Calculated properties

LAK gives WSiC2 [No. 156] a formation energy of 0.2 eV per atom.